a collision-limit estimate on r²SCAN-D4//PBE0-D3(BJ) gives the gas-phase reaction FeCpCl(CO)2 → FeCpCl(CO) + CO (remark: not checked against measurements; a ground state's spin is unsure) an upper bound on log10(k∞/s⁻¹) at 200 °C of 3.2, an upper bound on log10(k∞/s⁻¹) at 300 °C of 6.0 and an upper bound on log10(k∞/s⁻¹) at 400 °C of 7.9.
a collision-limit estimate on PBE0-D3(BJ) gives the gas-phase reaction Pd(PF3)3 → Pd(PF3)2 + PF3 (remark: not checked against measurements) an upper bound on log10(k∞/s⁻¹) at 200 °C of 6.5, an upper bound on log10(k∞/s⁻¹) at 300 °C of 8.5 and an upper bound on log10(k∞/s⁻¹) at 400 °C of 9.8.
a collision-limit estimate on PBE0-D3(BJ) predicts that the gas-phase reaction HfCl2(OiPr)2 → HfCl2(OiPr) + OiPr (remark: not checked against measurements) has an upper bound on log10(k∞/s⁻¹) at 200 °C of -34.9, an upper bound on log10(k∞/s⁻¹) at 300 °C of -25.4 and an upper bound on log10(k∞/s⁻¹) at 400 °C of -18.6.
a collision-limit estimate on PBE0-D3(BJ) gives the gas-phase reaction B(SiH3)3 → B(SiH3)2 + SiH3 (remark: not checked against measurements) an upper bound on log10(k∞/s⁻¹) at 200 °C of -18.7, an upper bound on log10(k∞/s⁻¹) at 300 °C of -12.3 and an upper bound on log10(k∞/s⁻¹) at 400 °C of -7.9.
a collision-limit estimate on PBE0-D3(BJ) gives the gas-phase reaction [MgI2]2 → 2 MgI2 (remark: not checked against measurements) an upper bound on log10(k∞/s⁻¹) at 200 °C of 0.8, an upper bound on log10(k∞/s⁻¹) at 300 °C of 3.6 and an upper bound on log10(k∞/s⁻¹) at 400 °C of 5.6.
a collision-limit estimate on ωB97M-V//PBE0-D3(BJ) gives the gas-phase reaction Zn(NCO)2 → Zn(NCO) + NCO (remark: not checked against measurements) an upper bound on log10(k∞/s⁻¹) at 200 °C of -28.5, an upper bound on log10(k∞/s⁻¹) at 300 °C of -20.3 and an upper bound on log10(k∞/s⁻¹) at 400 °C of -14.5.
a collision-limit estimate on CCSD(T)//PBE0-D3(BJ) predicts that the gas-phase reaction HfF4(NH2Me) → HfF4 + MeNH2 (remark: not checked against measurements) has an upper bound on log10(k∞/s⁻¹) at 200 °C of 5.1, an upper bound on log10(k∞/s⁻¹) at 300 °C of 7.3 and an upper bound on log10(k∞/s⁻¹) at 400 °C of 8.8.
a collision-limit estimate on ωB97M(2)//PBE0-D3(BJ) predicts that the gas-phase reaction BCl2(OSiMe3) → BCl2 + OSiMe3 (remark: not checked against measurements) has an upper bound on log10(k∞/s⁻¹) at 200 °C of -50.4, an upper bound on log10(k∞/s⁻¹) at 300 °C of -38.1 and an upper bound on log10(k∞/s⁻¹) at 400 °C of -29.5.
a collision-limit estimate on PBE0-D3(BJ) predicts that the gas-phase reaction HfCl2(OH)2 → HfCl2(OH) + OH (remark: not checked against measurements) has an upper bound on log10(k∞/s⁻¹) at 200 °C of -41.5, an upper bound on log10(k∞/s⁻¹) at 300 °C of -31.3 and an upper bound on log10(k∞/s⁻¹) at 400 °C of -24.1.
a collision-limit estimate on ωB97M(2)//PBE0-D3(BJ) gives the gas-phase reaction LuMe3 → LuMe2 + Me (remark: not checked against measurements) an upper bound on log10(k∞/s⁻¹) at 200 °C of -12.3, an upper bound on log10(k∞/s⁻¹) at 300 °C of -7.1 and an upper bound on log10(k∞/s⁻¹) at 400 °C of -3.4.
a collision-limit estimate on r²SCAN-D4//PBE0-D3(BJ) gives the gas-phase reaction Si(GeH3)F3 → SiF3 + GeH3 (remark: not checked against measurements) an upper bound on log10(k∞/s⁻¹) at 200 °C of -15.9, an upper bound on log10(k∞/s⁻¹) at 300 °C of -10.0 and an upper bound on log10(k∞/s⁻¹) at 400 °C of -5.8.
a collision-limit estimate on r²SCAN-D4//PBE0-D3(BJ) predicts that the gas-phase reaction Zr(NMe2)4(py) → Zr(NMe2)4 + pyridine (py: pyridine) (remark: not checked against measurements; at the collision or kT/h limit) has an upper bound on log10(k∞/s⁻¹) at 200 °C of 13.0.